First-principles data

β-Si3N4(0001) surface terminated with 6.0 F and 6.0 NH per nm², ligand transfer F* + Ga(NMe2)3 → NMe2* + GaF(NMe2)2, which hands NMe2 to a top Si atom (originally bonded to 3 N and 1 F), 1.50 nm² supercell / r2SCAN+rVV10 / length of the new N-Si bond in the product 1.71 Å